First-principles data

- FH2K9Te3 in P-3m1, Sb_Te center (site 2 of 2), 1 in 6: DFT-PBEsol (remark: doubtful) maximum spin magnetic moment on a single atom 0.534 μB
- InN4Y3 in R-3m, neutral V_In center, under +1.2% of biaxial strain in the (0001) plane ({111} on the underlying cubic axes), 32-atom cell: DFT-PBEsol maximum spin magnetic moment on a single atom 0.121 μB
- CrBr3 (chromic bromide) in R-3, nanosheet, 1 layer: LDA (VWN) maximum spin magnetic moment on a single atom 2.810 μB
- CdMnO7V2 in C2: DFT (LDA) maximum spin magnetic moment on a single atom 4.175 μB